crystal	system	theory	remark	phonon frequency (below which 50% of the heat is carried) [THz]	phonon mean free path (below which 50% of the heat is carried) [nm]
4H-SiC	Ti interstitial defect (Ti_{i}), 4H polytype, charge +2, 2 unpaired electrons, no free-carrier scattering, 1e20 defects/cm³, 300 K, RTA	PBEsol (partly with r²SCAN force constants) + T-matrix and Boltzmann transport	the same calculation in r2SCAN missed its lab check on dopants that give free carriers; the defect's scattering is probably a little low; leaves out scattering by the defect's spin or reorientation; from a small supercell, whose images affect the defect strongly; the force constants are rough	3.0	1200